formula	system	method	remark	result
MgF₂ (110) surface	ligand transfer F* + SiHCl(CH3)2 → Cl* + SiHF(CH3)2, which hands Cl to a top Mg atom (originally bonded to 5 F), surface area of 1.58 nm² per cell	r²SCAN+rVV10	not checked against measurements	energy of the most strongly bound state found (relative to the separated reactants) -1.34 eV
defective α-AlF₃(011̄2) surface with one AlF₃ added as an ad-unit	ligand transfer F* + AlCl(CH3)2 → CH3* + AlFCl(CH3), which hands CH3 to the added Al atom (originally bonded to 5 F), surface area of 1.92 nm² per cell	RPBE//r²SCAN+rVV10	not checked against measurements	energy of the most strongly bound state found (relative to the separated reactants) -1.83 eV; reaction energy (from the most strongly bound state found to the separated products) 1.64 eV
ZnF₂(110) with a single ZnF₂ unit added	ligand transfer F* + SiHCl(CH3)2 → Cl* + SiHF(CH3)2, which hands Cl to the added Zn atom (originally bonded to 5 F), surface area of 1.65 nm² per cell	rev-vdW-DF2//r²SCAN+rVV10	not checked against measurements	energy of the most strongly bound state found (relative to the separated reactants) -1.63 eV
fluorinated wurtzite ZnO(101̄0) with 11.9 F/nm²	ligand transfer F* + TaCl5 → Cl* + TaFCl4, which hands Cl to a top Zn atom (originally bonded to 4 F and 1 O), surface area of 1.34 nm² per cell	rev-vdW-DF2//r²SCAN+rVV10	not checked against measurements; the surface is metastable, as it has a lower form	energy of the most strongly bound state found (relative to the separated reactants) -2.14 eV; reaction energy (from the most strongly bound state found to the separated products) 1.34 eV
fluorinated α-Al2O3(0001), with 10.2 F per nm²	ligand transfer F* + Al(C2H5)3 → C2H5* + AlF(C2H5)2, which hands C2H5 to a top Al atom (originally bonded to 2 O and 2 F), 1.37 nm² cell	ωB97M-V//r²SCAN+rVV10	not checked against measurements; the starting site has a lower form	energy of the most strongly bound state found (relative to the separated reactants) -2.63 eV; reaction energy (from the most strongly bound state found to the separated products) 2.08 eV
InF₃ (011̄2) surface	ligand transfer F* + AlCl(CH3)2 → Cl* + AlF(CH3)2, which hands Cl to a top In atom (originally bonded to 6 F; already with 1 Cl in place of as many F), surface area of 1.17 nm² per cell	RPBE//r²SCAN+rVV10	not checked against measurements	energy of the most strongly bound state found (relative to the separated reactants) -1.37 eV